Computed values

crystal	symmetry	theory	θ_D from elastic constants [K]
Zn3P2O8	P-1	DFT (r2SCAN)	450.6